DFT results

With r²SCAN, we obtain for monoclinic ZrGe2SiO8 in C2 (ordered, space group C2, 50% unlike pairs) (remark: doubtful: it includes the strain energy of another functional's geometry) an energy relative to the C2 order with 100% unlike pairs of -2.973 meV/atom.
With PBEsol, we obtain for ZrGeSi2O8 in P1 an energy relative to the C2 order with 100% unlike pairs of -1.482 meV/atom.
With HSE03, we obtain for monoclinic YScSi2O7 in C2/c (ordered, space group C2, 33% unlike pairs) (remark: doubtful: it includes the strain energy of another functional's geometry) an energy relative to the C2 order with 100% unlike pairs of 17.96 meV/atom.
Calculations on TeSe in P1 (P1 order with 33% unlike pairs) with HSEsol (remark: doubtful: it includes the strain energy of another functional's geometry) yield an energy relative to the C2 order with 100% unlike pairs of 35.60 meV/atom.
With LAK, we obtain for triclinic Na2BiSbO4 in P1 (remark: doubtful: it includes the strain energy of another functional's geometry) an energy relative to the C2 order with 100% unlike pairs of 8.663 meV/atom.
Calculations on monoclinic zinc cadmium vanadium oxide ZnCdV2O7 in C2/m (ordered, space group C2, 67% unlike pairs) with HSE06 (remark: doubtful: it includes the strain energy of another functional's geometry) yield an energy relative to the C2 order with 100% unlike pairs of -0.709 meV/atom.